Computed values

| Crystal | Space group | System | Functional | Result |
|---|---|---|---|---|
| NiNbGe | Pnma, orthorhombic | He_i center | DFT (r2SCAN) | single-atom helium binding energy in the host -3.93 eV; relaxation volume of one He interstitial 7.3 Å³; change in total magnetic moment of the cell on adding one He atom 0.00 μ_B |
| Nb24CrLa7O72 | P1, triclinic | - | DFT (r2SCAN) | formation energy per atom -3.06 eV/atom |
| Ce3Zr5O16 | C222 | - | DFT (r2SCAN) | B_0 180 GPa |
| AlZn2Ba3 | C2/c, monoclinic | - | DFT (r2SCAN) | shear modulus of elasticity 12 GPa; Young's modulus 31 GPa |
| AgGeSiP3 | Cc, monoclinic | (101) surface | DFT (r2SCAN) | surface energy 0.69 J m-2 |
| Zr3SiC2 | P63/mmc, hexagonal | - | DFT (r2SCAN) | shear modulus of elasticity 121 GPa; Young's modulus 296 GPa |
| Ir2Na2O7 | Imma, orthorhombic | - | DFT (r2SCAN) | B_0 119 GPa |
| Heusler InZrAu2 | - | (110) surface | DFT (r2SCAN) | work function Φ 4.56 eV |